Crystal & Space group & System & Method & ρ0 [μΩ-cm] & Specific residual resistivity of the defects ρ0/c [μΩ cm per % of sites] \\
\hline
Ir & Fm-3m & Cl randomly substituted for Ir, defect-to-lattice-site ratio 2.9:100, frozen ions, orientationally averaged & PBEsol + Kubo-Greenwood & 14.7 & 5.1 \\